Calculated properties

rubidium magnesium iron fluoride (Rb₃MgFe₂F₉) (P6₃/mmc) / r²SCAN / net magnetization 0.53 μB per atom